Calculated properties

## pristine (-111) facet of m-HfO2, N atom (in C4H12NSi; bonded to 2 C and Si, and to Hf of the surface) of the adsorbed product of the step SiH2(NEt2)2 → SiH2(NEt2)* + NEt2*, coverage 0.76 × 10¹⁴ cm⁻²
PBEsol ΔSCF on r2SCAN+rVV10 geometries results
remark: not checked against measurements; the product may have lower forms
N 1s chemical shift of binding energy relative to N bonded to 2 C and Si in free-molecule SiH2(NEt2)2: 0.77 eV